r²SCAN with HSE06 band edges gives a H interstitial defect in ZnBe3Te4 in No. 215 (in the growth regime where the defect forms most readily) an E_form (EF at midgap) of 1.62 eV.

r²SCAN predicts that a (10-10) slab of Ni2Ge (dinickel germanide) in No. 194 (a half layer of Ni termination above NiGe) has a WF of 4.85 eV.

HSE gives a chemically disordered alloy of YV0.5Co0.5O3 in No. 62 a calculated band-gap energy of 1.97 eV.

r²SCAN+rVV10 with HSE06 band edges predicts that O on Sb's site in Ba2ZnSb2 in Ibam (remark: further charges may be stable) has a trap level Et − Ev (-1/+1) of 0.50 eV and a trap depth Ec − Et (-1/+1) of 0.30 eV.

r²SCAN+rVV10 with HSE06 band edges gives a H interstitial defect in KLaS2 (potassium lanthanum sulfide) in No. 166 (in the growth regime where the defect forms most readily) an E_form (EF at midgap) of 1.42 eV.

HSE predicts that the (101) surface of Sr5Bi2O2 in P4/mmm (ending in half a plane of Bi over Sr, from the bulk band edges) has an electron affinity (EA) of 2.44 eV.

r²SCAN gives SrCu2F8 (001) in No. 97 (a half layer of Cu termination above 4 F) an occupied surface-state level above the bulk VBM of 0.35 eV and a direction-averaged surface stress (tensile positive) of -1.0 N/m.

r²SCAN with HSE06 band edges gives a S-on-C antisite in Al2CS in No. 115 (remark: further charges may be stable; Its formation energy is below zero at every Fermi level, so either the crystal takes up this defect in bulk, or a competing phase that would limit it isn't listed) a trap level Et − Ev (+1/+2) of 1.04 eV, a trap depth Ec − Et (+1/+2) of 0.15 eV, a trap level Et − Ev (0/+1) of 1.15 eV and a trap depth Ec − Et (0/+1) of 0.04 eV.

HSE predicts that an Al substitutional on Mg in ordered Mg0.75Zn0.25O in No. 215 (remark: further charges may be stable) has a trap level Et − Ev (0/+1) of 4.33 eV and a trap depth Ec − Et (0/+1) of 0.12 eV.

r²SCAN predicts that a defect pair of a Mg substitutional on Ga and a Be substitutional on Ga in GaN (gallium mononitride) has a metastable trap level Et − Ev (-1/0) of 0.08 eV.

r²SCAN gives a chemically disordered alloy of Cr0.75Zr0.25B2 in No. 191 a site-averaged size of the atomic-sphere spin moment on chromium of 2.07 Bohr magnetons.

r²SCAN gives CeNiSn in Pnma a net spin moment of 0.00 Bohr magnetons per atom.